Computed values

| Formula | Space group | System | Theory | ωE (stiffest axis, all other atoms clamped) [cm⁻¹] | Second-highest vibrational wavenumber from the single-atom partial Hessian (all other atoms frozen) [cm⁻¹] | Lowest vibrational wavenumber from the single-atom partial Hessian (all other atoms frozen) [cm⁻¹] |
|---|---|---|---|---|---|---|
| cubic BN | #216 | vacancy–H defect pair (V_N–Hᵢ), charge 0, C3v symmetry, atom: the defect's H, with 1 B as neighbours | r2SCAN | 3129 | 1100 | 1083 |
| 4H-SiC | P63mc | B on Si's site next to interstitial O, 4H polytype, charge -1, Cs symmetry, atom: the defect's O, with 1 C and 1 B as neighbours | r2SCAN | 988 | 553 | 206 |
| wurtzite AlN | #186 | Y–H defect pair (Y_Al–Hᵢ), charge +1, Cs symmetry, atom: the defect's H, with 1 N as neighbours | r2SCAN | 3246 | 979 | 903 |